Computed values

[ωB97M-V/C-PCM//B3LYP-D4] Ge–Ge bond rupture on H₂O attack in aqueous medium (germanium represented by the cluster GeH(GeH3)2–GeH3), in neat water with 3 additional explicit waters, direct route without adduct formation (remark: this method missed its lab check; in ωB97M-V/SMD it lies below a neighboring minimum, so is no barrier from that side): Gibbs energy ΔG of transition state 2 (transfer of hydrogen) relative to the infinitely separated reactants at 25 °C = 178.9 kJ mol⁻¹, ΔG(separated reactants → H-transfer TS3) at 25 °C = 172.1 kJ mol⁻¹
[HSE06] zinc-blende AlP, Cl interstitial (remark: a lower state may be missing; this method missed its lab check): q_max (stable charge states) = 1 e, lowest charge state that is stable = -1 e
[ωB97M-V//ωB97X-D3(BJ)] gas-phase reaction HF + SiH3OSiOSiH3 → SiHF(OSiH3)2, second reactant: a molecular model of a twofold Si, which is a silylene; surface modeled: silica: Eckart κ(T) for the highest transition state at T = 100 °C = 3.4, Eckart κ(T) for the highest transition state at T = 200 °C = 2, Eckart κ(T) for the highest transition state at T = 300 °C = 1.6, Eckart κ(T) for the highest transition state at T = 400 °C = 1.4
[RPBE ΔSCF on r2SCAN+rVV10 geometries] bare W(110), surface W atom (bonded to 10 W, and to Cl of the adsorbate; 0.1 Å above the adsorbate-free surface's top heavy atom; one of 2 alike) beside the adsorbed product of the step MoO2Cl2 → MoOCl2* + O*, coverage 0.88 per nm² (remark: its lab check passed, but had no case like this; the product may have lower forms): W 4f7/2 core-level binding energy relative to EF (calibrated against one experimental peak) = 31.25 eV, W 4f7/2 chemical shift referenced to the substrate's own W 4f7/2 line = -0.15 eV
[PBEsol on HSE06 geometries] quartz (SiO2) (space group P3221), complex of O-site C and Si-site Ge, charge 0, spin 1, about C1 symmetry, nucleus: Ge with 3 O at 1.73 to 1.74 Å and 1 C at 1.85 Å, part of the defect, 1.85 Å from the atom with the most spin (remark: the isotropic part lacks core polarization): isotropic hyperfine coupling A_iso of the ⁷³Ge nucleus = 12.6 MHz, ⁷³Ge anisotropic hf coupling A_aniso (A∥ = A_iso + 2A_aniso) = 0.83 MHz
[rev-vdW-DF2] POF3* → PF2O* + F* on Rh(111) (remark: not checked against measurements): reaction energy E_rxn, non-interacting separate adsorbates = -0.58 eV
[ωB97M(2)//PBE0-D3(BJ)] gas-phase reaction Sn(NMe2)4 + H2S → Sn(NMe2)3(SH) + HNMe2 (remark: not checked against measurements): reaction enthalpy ΔHr at T = 298 K = -61.1 kJ mol⁻¹
[r2SCAN+rVV10] octafluorocyclobutane adsorbed on bare amorphous InGaZnO4, coverage 0.86 × 10¹⁴ cm⁻², molecular state (remark: one small patch, and a learned potential made the glass): adsorbate charge state from Bader charge analysis (net charge, electron gain negative) = -0.07 e, ΔE_vac on adsorption = -0.20 eV
[PBEsol] Ba/F co-substituted rutile TiO2 (1 Ti-site Ba and 2 O-site F per 16 f.u.), lowest-energy arrangement identified, unstressed, P1, a ≤ b in the ideal rutile setting, single-domain constant-strain response at 0 K (remark: the same calculation in r2SCAN+rVV10 missed its lab check; the rutile cell is partly reconstructed; the rutile cell can't hold a distortion that may lower it; the cell is polar, so this may be a frozen ferroelectric's response; undoped rutile TiO2 comes out much too soft): lowest principal static dielectric constant = 56.8, middle eigenvalue of ε_static = 83.4, static relative permittivity εr (maximum principal value) = 196
[r2SCAN+rVV10] H:Si0.5Ge0.5(100)-2×1 (two H per dimer, one on each atom), reaction Si-H* + Hf(NMe2)4 → Si-Hf(NMe2)3* + HNMe2 (ligand exchange on a hydrogen-ended surface), lateral cell area of 1.22 nm² (remark: not checked against measurements; a lower path may exist; one random arrangement of the alloy): Ea (relative to the adsorbed state) = 0.54 eV, apparent activation energy (TS relative to the separated reactants) = -0.15 eV, reverse barrier height with respect to the products in their adsorbed state = 0.32 eV, energetic span δE, max(Ej − Ei) with state j after state i, desorption included = 0.54 eV
[r2SCAN] Mg/Nb co-doped zinc-blende GaN (25% Mg and 12.5% Nb, as fractions of cation sites), σ = 0, single SQS configuration, Ga30Mg12Nb6N48 (remark: not checked against measurements): unit-cell edge length a = 4.596 Å
[PBEsol] ZrNiGa (space group P-62m), r2SCAN structure: (ρ₀λ)_a, constant mean free path = 151 ×10⁻¹⁶ Ω m², (ρ₀λ)_c, constant mean free path = 9.23 ×10⁻¹⁶ Ω m², ρλ product (constant mean free path, from the direction-averaged conductivity) = 24.7 ×10⁻¹⁶ Ω m²
[DD-PBE0] O interstitial in amorphous In-Ga-Zn-O (In:Ga:Zn = 10:1:1), at a site where it rests at charge 0 as a peroxide ion, with O bonded to In at 2.24 Å, Ga at 2.26 Å, In at 2.27 Å, and O bonded to In at 2.14 Å, In at 2.29 Å, Fermi level at the conduction band minimum, against ½O2 (remark: a learned potential made the glass; not checked against measurements, and a related check on crystals missed; a single hole may be bound too weakly; one site in one model): ΔEf (charge -1) = 0.53 eV
[r2SCAN+rVV10] Si(OEt)4 adsorbed on hydroxylated anatase TiO2(001), with 4.7 terminal OH per nm², coverage 0.78 per nm², intact (remark: the real surface's reconstruction is left out): adsorbate charge state from Bader charge analysis (net charge, electron gain negative) = 0.23 e, ΔE_vac on adsorption = -0.96 eV
[r2SCAN] non-crystalline In–Ga–Zn oxide with [In]:[Ga]:[Zn] = 5:1:3, In atom (bonded to 5 O; 3.89 Å from the defect) at an O vacancy holding one H (charge -1; as H on metal; the missing O was bonded to 1 Ga and 2 Zn; nearest metals In at 1.6 Å, In at 1.8 Å, Zn at 1.9 Å, Zn at 3.5 Å and In at 3.6 Å) (remark: not checked against measurements; a learned potential made the glass; it may ionize in a larger cell; metals trap two of the electrons, and in HSE06 such forms are almost never as stable as charge +1; without the cell's charged background, about 0.2 eV higher per unit of positive charge; with the core hole its sign may differ): initial-state chemical shift of the In 1s binding energy from its mean in the defect-free film = 0.14 eV, In 1s binding energy shift in the initial-state approximation, relative to the same atom without the defect = -0.08 eV
[r2SCAN+rVV10] substitutional O2 on the S site in freestanding single-layer 1T-SnS2 (remark: a lower bound, as the guest's own compounds aren't counted; not checked against measurements): neutral-state formation energy, Sn-rich, relative to O2 gas for O = -3.14 eV, neutral-state formation energy, S-rich, relative to O2 gas for O = -2.45 eV
[transition-state theory with Eckart tunneling on ωB97M-V//ωB97X-D3(BJ)] gas-phase oxidative addition Mo(CH2CHCH2)Cp(CO) + H2 → MoH2(CH2CHCH2)Cp(CO) (remark: this method missed its lab check on rates; in ωB97M-V at 300 °C it's limited by collisions, so only an upper bound; overstated, as the saddle lies below the reactants; may be far slower at low pressure): log10 of the reaction efficiency k/k_coll at 100 °C in the high-pressure limit = 0.0, log10 of the reaction efficiency k/k_coll at 200 °C in the high-pressure limit = 0.0, log10 of the reaction efficiency k/k_coll at 300 °C in the high-pressure limit = 0.0, log10 of the reaction efficiency k/k_coll at 400 °C in the high-pressure limit = 0.0
[PBEsol] HfAl (space group Cmcm), Al self-interstitial (remark: not checked against measurements): effective formation energy at 300 °C and exact stoichiometry = 3.09 eV
[HSE06] B-Nb2O5 (space group C2/c), Nb-site Y (remark: a further charge may be stable): q_max (stable charge states) = 0.00 e, lowest charge state that is stable = -2 e
[B2GP-PLYP-D3(BJ)//ωB97X-D3(BJ)] dipolar dissociation (DD) channel e⁻ + CF3CHFCHF2 → H⁻ + [CHF2CFCF3]⁺ + e⁻ (gas phase), parent molecule: 1,1,1,2,3,3-hexafluoropropane (remark: not checked against measurements): 0 K thermochemical threshold energy = 13.50 eV
[rev-vdW-DF2] solid Hf(C5H4Me)2Cl2, molecular solid, orthorhombic Pnma, 4 formula units per unit cell: D_calc = 2.262 g/cm^3, shortest unit-cell edge = 6.447 Å, middle lattice constant = 12.169 Å, longest unit-cell edge = 15.259 Å, frequency of the lowest optical mode at the Γ point = 25 cm⁻¹
[ωB97M-V without VV10//ωB97X-D3(BJ)] gaseous Mo(NtBu)Br2, name: dibromo(tert-butylimido)molybdenum: electric dipole moment = 4.33 D
[RPBE] Al replacing Co at the Σ3 (112)[1-10] symmetrical tilt grain boundary in C1 CoSi2, A = 1.04 nm² per solute (remark: not checked against measurements; the fracture surfaces are metastable): ΔW_sep per solute atom (Rice-Wang), solute at the most stable site of either fracture surface, negative for embrittlement = -1.87 eV
[r2SCAN] normal In-O bond near the interface of a-SiO2 on a-InGaZnO4, 1.8 Å into the amorphous InGaZnO4 from interface 1, total charge 0, reaction: among the atoms of In-O + HF, a step that breaks In-O, In-O, Zn-O, Zn-F, Zn-O and O-H and forms In-O, In-F, Zn-O, Zn-O and O-H (remark: one path at one site in one model; a more direct path may be much lower; may include a change elsewhere in the stack; not checked against measurements): energy barrier from the initial state to the transition state = 1.05 eV, backward barrier = 1.13 eV